Computed values

crystal & case & method & remark & result \\
\hline
hydroxylated alpha-phase Al₂O₃ (0001) with 15.3 × 10¹⁴ bridging OH groups per cm² & Cl atom (in Cl2HHfO; bonded to Hf; accepting an H bond from O; Cl-Hf 2.46 Å) of the adsorbed product of the step O-HfCl3* + H2O → O-HfCl2(OH)* + HCl (earlier: HfCl4 binds at O-H and loses Cl as HCl), adsorbate coverage of 0.73 per nm² & r²SCAN+rVV10 & the product may have lower forms & H···A distance as acceptor A in O–H···A 2.40 Å; perpendicular height above the outermost heavy atom of the adsorbate-free substrate 2.8 Å \\
a-Si₃N₄ with 4.3 NH₂ sites and 4.3 NH sites per nm² of surface & F atom (bonded to Hf; accepting an H bond from N; F-Hf 1.95 Å) of intact adsorbed HfF4, adsorbate coverage of 0.86 per nm² & r²SCAN+rVV10 & one small patch, and a learned potential made the glass; the surface is metastable, as it has a lower form & H···A distance as acceptor A in N–H···A 2.05 Å; perpendicular height above the outermost heavy atom of the adsorbate-free substrate 0.5 Å \\